chalcopyrite MgGeAs2 | r2SCAN | LTC in the direction of easiest heat flow at 300 K from the phonon Boltzmann equation at the r2SCAN level: 17.08 W/(m·K) | lattice thermal conductivity enhancement on isotopic purification at 300 K (r2SCAN): 2.3 %
Ca2ZrO4 [Pbca] | r2SCAN | bulk modulus K: 131 GPa